Computed values

Calculations on aqueous-phase Si–O bond scission in the SiO₂ model cluster Si(OH)F₂-OSiH₃ by H2O with the assistance of H₂PO₄⁻ (3 additional explicit H₂O, etchant at 1 mol L⁻¹, associative reaction path) with ωB97M-V/SMD//B3LYP-D4 (remark: this method missed its lab check) yield a ΔE_elec of the adduct intermediate Int3 vs. separated reactants of -29.3 kJ mol⁻¹, a relative electronic energy of TS4 (Si–O bond breaking, separated reactants set to zero) of -26.4 kJ mol⁻¹ and an Eel(product complex) − Eel(separated reactants) of -47.9 kJ mol⁻¹.